Simulation summary

Formula; Space group; Functional; Remark; Volume per atom [Å3/atom]
orthorhombic barium hexafluorohafnate; Cmme; vdW-DF-cx; doubtful: it relaxed to a cell whose proportions differ from the given one's by over 8%; 14.4
orthorhombic Fe2Pd7; Fmmm; DFT (PBEsol); -; 14.0